First-principles data

compound & symmetry & system & theory & result \\
\hline
trigonal SrTlO₆I & P312, no. 149 & -1% uniaxial strain along [1-100] & PET-OMAD-S+D3(BJ) (machine-learned potential) & E_strained − E_unstrained 0.431 meV atom⁻¹; σ_uniaxial (tensile > 0) -0.911 GPa \\
Cu5AgNi2 & I4/mmm & - & EAM (force field) & B_0 116 GPa \\
MgCl₂ & - & sheet, +1% biaxial strain in its plane & GGA-PBEsol & CBM effective mass 0.39 m₀ \\
Ga7N6Sb & R3m & - & r2SCAN meta-GGA & density of states within about 0.4 eV of the Fermi energy 0.082 states/eV per atom \\